Simulation summary

With HSE06, we obtain for O interstitial near the o-Hf<sub>0.5</sub>Zr<sub>0.5</sub>O<sub>2</sub>(100)/a-Al<sub>2</sub>O<sub>3</sub> interface (4.4 Å inside a-Al<sub>2</sub>O<sub>3</sub> from interface 1, Al coordination number 3 (q = 0) and 3 (q = -2)) (remark: one site in one model; a metastable level; not converged with the cell's size; a charge may be bound only by the small cell; its depth differs with its charge; this method missed its lab check; includes rebonding) a Franck–Condon level for the -1 → -2 charge change, measured up from the VBM of orthorhombic Hf<sub>0.5</sub>Zr<sub>0.5</sub>O<sub>2</sub> of 4.19 eV, a Franck-Condon relaxation energy in charge state -2 after the vertical transition from -1 of 2.06 eV, a Franck–Condon level for the -2 → -1 charge change, measured up from the VBM of orthorhombic Hf<sub>0.5</sub>Zr<sub>0.5</sub>O<sub>2</sub> of 0.67 eV, a Franck-Condon relaxation energy in charge state -1 after the vertical transition from -2 of 1.46 eV and a total mass-weighted displacement, -1/-2 of 3.4 amu^½ Å.